Calculated properties

CsBe4As3 [P4/mmm, no. 123] was studied in HSE06, where its calculated E_gap equals 1.16 eV.